r2SCAN gives TaIr2 (Cmmm) an average DOS within approximately ±0.2 eV of the Fermi level of 0.425 states/eV per atom.
PBEsol predicts that the (110) face of Rh5Pt3 (P4/mmm) (5.7 Å thick) (remark: doubtful) has an average DOS within approximately ±0.2 eV of the Fermi level of 1.599 states/eV per atom.
r2SCAN predicts that the (010) face of Pd3As2 (Ibam) (10.2 Å thick) has an average DOS within approximately ±0.2 eV of the Fermi level of 0.460 states/eV per atom.
r2SCAN gives a (001)-oriented slab of PtCu4 (thickness ≈ 7 Å, Co substituted for the outermost Cu) an average DOS within approximately ±0.2 eV of the Fermi level of 0.639 states/eV per atom, a spin polarization near EF of -50.37 % and a highest spin moment of any atom of 2.108 Bohr magnetons.
PBEsol gives Sc2IrCoGa4 (Amm2) an average DOS within approximately ±0.2 eV of the Fermi level of 0.686 states/eV per atom, a shear modulus (VRH average) of 42.91 GPa, a Hill-averaged Young's modulus of 115.7 GPa, a νH of 0.348, a longitudinal wave speed cL in a polycrystal of 4.752 km s⁻¹ and a transverse elastic wave velocity in the polycrystal of 2.294 km s⁻¹.
HSE06 gives the (110) face of Cr3C2 (Cmcm) (10.7 Å thick) an average DOS within approximately ±0.2 eV of the Fermi level of 0.430 states/eV per atom.
PBEsol predicts that the (11-20) face of Ta4AuSiC2 (P-6m2) (7.9 Å thick) has an average DOS within approximately ±0.2 eV of the Fermi level of 0.507 states/eV per atom.
HISS gives the (010) surface of CaScNi2Al4 (Amm2) (6.0 Å film) an average DOS within approximately ±0.2 eV of the Fermi level of 0.561 states/eV per atom.
r2SCAN predicts that the (101) face of U2N2Te (I4/mmm) (3.7 Å thick) has an average DOS within approximately ±0.2 eV of the Fermi level of 0.289 states/eV per atom, a spin polarization near EF of 100 % and a highest spin moment of any atom of 1.548 Bohr magnetons.
HSE12+SOC gives Nb3VN4 (P3m1) an average DOS within approximately ±0.2 eV of the Fermi level of 0.155 states/eV per atom.
N12 predicts that a (10-10)-oriented slab of LaRuZn (ca. 12 Å thick, in the ordered crystal's own setting) has an average DOS within approximately ±0.2 eV of the Fermi level of 0.588 states/eV per atom.
MS-PBEl gives the (100) face of W2B3 (Imm2) (12.1 Å thick) an average DOS within approximately ±0.2 eV of the Fermi level of 0.246 states/eV per atom.
HISS gives the (110) face of Nb4W3Mo4 (C2/m) (13.3 Å thick) an average DOS within approximately ±0.2 eV of the Fermi level of 0.505 states/eV per atom.
r2SCAN gives the (10-10) face of W2Fe3P (P63/mmc) (8.2 Å thick) an average DOS within approximately ±0.2 eV of the Fermi level of 0.616 states/eV per atom, a spin polarization near EF of -27.09 % and a highest spin moment of any atom of 2.925 Bohr magnetons.
HSE06 gives the (110) face of Ag5Al2 (I4/mmm) (6.5 Å thick) (remark: doubtful) an average DOS within approximately ±0.2 eV of the Fermi level of 0.234 states/eV per atom.
HSE06 predicts that the (110) face of Hf2VZn (P4/mmm) (6.9 Å thick) has an average DOS within approximately ±0.2 eV of the Fermi level of 0.546 states/eV per atom, a spin polarization near EF of -22.76 % and a highest spin moment of any atom of 2.566 Bohr magnetons.
HSE06 predicts that the (10-10) face of Pd3Au3Ga2 (P-62m) (6.1 Å thick) has an average DOS within approximately ±0.2 eV of the Fermi level of 0.266 states/eV per atom.
PBEsol predicts that LiYCu2P2 (P-3m1) has an average DOS within approximately ±0.2 eV of the Fermi level of 0.080 states/eV per atom.
rev-vdW-DF2 predicts that the (110) surface of InAu2Sb (P4/mmm) (11.2 Å film) has an average DOS within approximately ±0.2 eV of the Fermi level of 0.406 states/eV per atom.
HSEsol gives Bi3Te4 (R-3m) (remark: doubtful) an average DOS within approximately ±0.2 eV of the Fermi level of 0.415 states/eV per atom.
r2SCAN predicts that the (110) face of Mn4Co3Ni (P4/mmm) (4.0 Å thick) has an average DOS within approximately ±0.2 eV of the Fermi level of 0.650 states/eV per atom, a spin polarization near EF of -48.48 % and a highest spin moment of any atom of 4.112 Bohr magnetons.
PBEsol gives the (11-20) face of ZrMo2SiC4 (P3m1) (6.8 Å thick) an average DOS within approximately ±0.2 eV of the Fermi level of 0.368 states/eV per atom.
HSE06 predicts that the (10-10) face of Hf2As (P-62m) (12.5 Å thick) has an average DOS within approximately ±0.2 eV of the Fermi level of 0.460 states/eV per atom.
PBEsol gives the (010) surface of PrPdGa (Pnma) (4.5 Å film) an average DOS within approximately ±0.2 eV of the Fermi level of 2.813 states/eV per atom, a spin polarization near EF of 66.31 % and a highest spin moment of any atom of 2.200 Bohr magnetons.